Computed values

tetragonal In₂NP (space group P4/nmm) (at 2 GPa) was studied in LAK, where its density of states within about 0.2 eV of the Fermi energy equals 0.069 states/eV per atom. Within PBEsol, monoclinic NiAg₂Sn₄ (space group C2/m) is found to have a density of states within about 0.2 eV of the Fermi energy of 0.381 states/eV per atom, a Hill shear modulus of 29.50 GPa, an aggregate Young's modulus Y (VRH) of 79.08 GPa, a Voigt-Reuss-Hill Poisson ratio ν_VRH of 0.341, a longitudinal wave velocity of the polycrystalline aggregate of 3.779 km s⁻¹ and a transverse wave speed c_T in a polycrystalline solid of 1.858 km s⁻¹.